compound; symmetry; method; remark; formation energy referenced to the I4/m phases of Sr4SnS5 and Ba4SnS5 [meV per atom]
monoclinic BaSr3SnS5; Cm; DFT-LDA; doubtful: the cell and its end members may not have kept one structure; 10.10